compound, space group, case, functional, remark, isotropic part of the ⁴⁷Ti hyperfine tensor [MHz], "axial component of the ⁴⁷Ti hyperfine tensor, (A∥ − a_iso)/2 [MHz]", ⁴⁷Ti quadrupolar coupling constant [MHz], net spin within the atom's Voronoi cell [electrons]
rutile O₂Ti, P4₂/mnm, "gallium-aluminum pair (GaTi–AlTi), charge -1, spin 1/2, about C1 symmetry, nucleus: Ti with 6 O at 1.82 to 2.19 Å, 2.19 Å from the atom with the most spin", DD-PBE0 on HSE06 geometries, this charge is never the stable one, 2.15, -0.15, -14.0, -0.018